- MnCo7(1 1 1) surface (Fm-3m): RPBE DFT (RPBE) adsorption energy for C* 1.77 eV
- Tb2Pt9Ge3(1 0 0) surface (C2/c): r²SCAN surface energy 1.42 J/m2
- HfSn9O20 (C2/m): HSE calculated Eg (with SOC) 3.17 eV
- PbS3 (P21/m): r2SCAN+rVV10 total magnetic moment per atom 0.00 μB per atom
- Sr3Sn4Sb(1 1 1) surface (Cmc21): r2SCAN+rVV10 surface energy 0.61 J/m2
- ZnInAsTe (Cc): HSE06+D3 calculated smallest direct gap 1.37 eV, calculated Eg (with SOC) 1.18 eV, mass density 5.79 g/cm^3, energy above the lowest-energy combination of other phases 35 meV atom⁻¹
- CaZnSn(10-12) surface (P63mc): r²SCAN surface energy 0.85 J/m2
- Er7Ni2Te2 (Imm2): r2SCAN+rVV10 formation enthalpy -0.76 eV/atom
- LaNi3Ge2 (P63/mmc): r²SCAN formation enthalpy -0.58 eV/atom
- Zn15RhO16 (Cm): r2SCANh (remark: the magnetic order is undecided) largest atomic magnetic moment 1.90 Bohr magnetons, magnetisation μ0M 0.09 T, energy gain of the FM state over the most stable alternative spin configuration 0.0 meV per magnetic atom
- Bi4Se3S3 (Pmc21): G0W0 with spin-orbit coupling calculated E_gap 1.19 eV
- Ta2NbC2 (R-3m): GGA-PBEsol mass density 12.64 g/cm^3, energy above the lowest-energy combination of other phases 14 meV atom⁻¹, electronic density of states at the Fermi level N(EF) 0.29 per eV per atom
- K2Na2NbW3O12(1 1 1) surface (Pmm2): r²SCAN surface energy 1.20 J/m2
- Cu3Au4In(1 0 1) surface (I4/mmm): r²SCAN work function 4.55 eV
- SrAg2SiS4 (I222): HSE calculated smallest direct gap 2.09 eV, calculated Eg (with SOC) 1.69 eV [experimental value: SrAg2SiS4 (tetragonal, I-42m): band gap 2.08 eV]
- Mg3Mo2O9 (P21/m): r²SCAN energy gain upon hole self-trapping 1.00 eV, STH level depth 2.21 eV